DFT results

Calculations on the neutral point defect V_O (next to 1 Sn and 2 Zn) in Zn4HfSnO8 (space group #10) (28-atom cell) with DFT-LDA yield a calculated widest gap near the Fermi level of 1.796 eV and a calculated gap between filled and empty levels of 1.796 eV. With M05-2X, we obtain for Sr2Hf3S8 (space group #12) a calculated widest gap near the Fermi level of 4.998 eV and a calculated gap between filled and empty levels of 4.998 eV. With HSE, we obtain for the point defect O_N in barium nitride hydride (space group #160) (1 in 7) a calculated widest gap near the Fermi level of 2.233 eV and a calculated gap between filled and empty levels of 0.000 eV. With HSE, we obtain for the point defect Y_Bi in rhombohedral BiAlO3 (space group #161) (25% Y) a calculated widest gap near the Fermi level of 4.451 eV and a calculated gap between filled and empty levels of 4.451 eV. With WC, we obtain for Rb2Sn2O3 (space group #166) a calculated widest gap near the Fermi level of 0.871 eV and a calculated gap between filled and empty levels of 0.871 eV. With HSE, we obtain for the point defect Mg_In (site 3 of 4) in In4Ga4P7As (space group #8) (12.5% Mg) a calculated widest gap near the Fermi level of 1.379 eV and a calculated gap between filled and empty levels of 0.000 eV. In experiments on Ta2O5 (phase not stated), the band gap is 4.2 eV (300 K). With HISS, we obtain for B-Ta2O5 (space group C2/c) a calculated widest gap near the Fermi level of 5.557 eV and a calculated gap between filled and empty levels of 5.557 eV. With GW (G₀W₀@r2SCAN), we obtain for Tl substituting for Al (site 1 of 5) in InGa2Al5As8 (space group Cm) (1 in 10) a calculated widest gap near the Fermi level of 1.713 eV and a calculated gap between filled and empty levels of 1.713 eV. Calculations on the point defect Sb_Pt in a sheet of MnPt3O8 (1 in 9) with HSE (remark: doubtful: the cell may not be fully relaxed) yield a calculated widest gap near the Fermi level of 0.937 eV, a calculated gap between filled and empty levels of 0.635 eV and a largest spin moment on one atom of 3.477 μB. Calculations on the point defect K_Ba (10-fold site) in BaHBr2 (space group #10) (1 in 8) with HSE yield a calculated widest gap near the Fermi level of 5.747 eV and a calculated gap between filled and empty levels of 0.000 eV. With HSE, we obtain for the point defect Sb_Cd (site 3 of 3) in MgCd6Te7 (space group #8) (1 in 12) a calculated widest gap near the Fermi level of 1.067 eV, a calculated gap between filled and empty levels of 1.067 eV, a net spin moment of the cell of 1 μB and a largest spin moment on one atom of 0.426 μB. With HISS, we obtain for the neutral point defect V_Ga (site 1 of 4) in GeGa4Se7 (space group #7) (48-atom cell) a calculated widest gap near the Fermi level of 1.623 eV, a net spin moment of the cell of 1 μB and a largest spin moment on one atom of 0.422 μB. In experiments on undoped Fe2TiO5 (Cmcm), the band gap is 2.2 eV. With r2SCAN+rVV10, we obtain for the point defect Ni_Fe in ferric titanate (space group #15) (1 in 8) a calculated widest gap near the Fermi level of 0.759 eV and a calculated gap between filled and empty levels of 0.759 eV. With r2SCAN+D3(BJ)+SOC, we obtain for the point defect P_Te (site 5 of 6) in Cd5ZnTe6 (space group #6) (1 in 12) a calculated widest gap near the Fermi level of 0.973 eV and a calculated gap between filled and empty levels of 0.000 eV. In the lab, undoped As2Te3 (monoclinic, C2/m) shows a band gap of 1.0 eV (0 K). With DSH, we obtain for a substitutional vanadium impurity at the arsenic site (6-fold site) in α-arsenic tritelluride (1 in 12) (remark: doubtful) a calculated widest gap near the Fermi level of 0.943 eV and a calculated gap between filled and empty levels of 0.943 eV. Calculations on the neutral point defect Ta_Nb in TaNbO5 (space group #5) (28-atom cell) with HSE yield a calculated widest gap near the Fermi level of 4.353 eV and a calculated gap between filled and empty levels of 4.353 eV. With DD-RSH-CAM, we obtain for a neutral Se vacancy (next to 1 Hf and 2 Zr) in Hf3ZrS6Se2 (space group Pm) (24-atom cell) (remark: doubtful: the moment doesn't fit the electron count, so bands are partly filled on this k-mesh) a calculated widest gap near the Fermi level of 0.627 eV, a calculated gap between filled and empty levels of 0.000 eV, a net spin moment of the cell of 1 μB and a largest spin moment on one atom of 0.106 μB. In the lab, undoped CuInSe2 (chalcopyrite, I-42d) shows a band gap of 0.98 eV. With HSE, we obtain for the point defect Pd_In in chalcopyrite copper indium diselenide (space group #122) (1 in 8) a calculated widest gap near the Fermi level of 0.360 eV and a calculated gap between filled and empty levels of 0.000 eV. Calculations on RbKAg2Te2 (space group #164) with HSE yield a calculated widest gap near the Fermi level of 1.347 eV and a calculated gap between filled and empty levels of 1.347 eV. Calculations on the neutral point defect V_Ga (site 2 of 6) in Ga6Al2NP7 (space group #6) (32-atom cell) with SG4 (remark: doubtful) yield a calculated widest gap near the Fermi level of 0.447 eV. In the lab, P3N5 (amorphous) shows an optical gap of 5.1 eV (film, approximate value). Calculations on the point defect As_P (site 2 of 2) in alpha-triphosphorus pentanitride (space group #15) (16.7% As) with optPBE-vdW yield a calculated widest gap near the Fermi level of 3.676 eV and a calculated gap between filled and empty levels of 3.676 eV. With BEEF-vdW, we obtain for the neutral point defect Te_Pb in Pb2CdSe2Te (space group #164) (24-atom cell) a calculated widest gap near the Fermi level of 0.441 eV and a calculated gap between filled and empty levels of 0.441 eV. As measured, CuCNS (R3m) has an optical gap of 3.6 eV (β, p-type, absorption edge at 345 nm, diffuse reflectance). Calculations on rhombohedral β-CuCNS with DFT-LDA yield a calculated widest gap near the Fermi level of 2.304 eV and a calculated gap between filled and empty levels of 2.304 eV. With HSE, we obtain for PtTeCl2 (space group #11) a calculated widest gap near the Fermi level of 2.172 eV and a calculated gap between filled and empty levels of 2.172 eV.